Calculated properties

With r2SCAN+U, we obtain for LuTiO3 (Pnma) a hole effective mass along c of 4.8 m0, a b-axis hole effective mass of 7.0 m0 and a hole effective mass along [100] of 7.2 m0.